At the r2SCAN with HSE06 band edges level, Rh on Zn's site in MgZnO2 [Pmc21] (an ordered alloy, with the pure elements as reservoirs) (remark: not checked against measurements) shows a defect formation energy at mid-gap of 3.69 eV and an energetically most favorable charge state, Fermi level halfway between VBM and CBM of 1 e. According to rev-vdW-DF2//r2SCAN+rVV10, the reaction O-H* + AlEt3 → O-AlEt2* + C2H6 (first ligand exchange) on monoclinic ZrO2(-111) hydroxylated to 4.5 bridging OH/nm² (simulation cell of area 1.33 nm²) (remark: r2SCAN+rVV10 missed its lab check on barriers) has a forward barrier from the adsorbed state of 0.57 eV, a TS energy relative to isolated reactants of -1.32 eV and a backward activation energy from the adsorbed product complex of 1.98 eV.